Within r2SCAN, a (112̄1) slab of Sn₃La₅C (P6₃/mcm) is found to have a γ_surf of 0.80 J/m2.